Calculated properties

When NiRu₇ (Fm-3m, no. 225) is calculated with SevenNet-0 (machine-learned potential), the cell volume per atom is 13.7 Å3/atom.
We ran r2SCAN on InSb4Al2N7 (R3m) and found that its near-Fermi-level density of states (DOS, window half-width ≈ 0.4 eV) is 0.253 states/eV per atom.